Formula  Symmetry  Case  Method  Result
Ta$_4$VCrC$_4$  #166  neutral Va$_{C}$ (next to 3 Ta and 3 V), periodic cell with 40 atoms  r2SCAN meta-GGA  electronic density of states near the Fermi level (within about 0.4 eV) 0.391 states/eV per atom; spin polarization P close to the Fermi level 20.72 %; net magnetic moment of the simulation cell (spin only) 7.788 Bohr magnetons; maximum local spin moment 2.139 Bohr magnetons
RbPdCuF5  Imma  neutral Pd vacancy, 32-atom cell  DFT-LDA  electronic density of states near the Fermi level (within about 0.4 eV) 0.585 states/eV per atom; net magnetic moment of the simulation cell (spin only) 0.032 Bohr magnetons; maximum local spin moment 0.007 Bohr magnetons
Sr8Sb5Te  I-4  Bi substituting for Sb (site 1 of 2), 1 in 10  DFT (PBEsol)  electronic density of states near the Fermi level (within about 0.4 eV) 0.533 states/eV per atom
VRh$_3$  #221  Sb$_{V}$, 1/8 substitution  r2SCAN meta-GGA  electronic density of states near the Fermi level (within about 0.4 eV) 0.680 states/eV per atom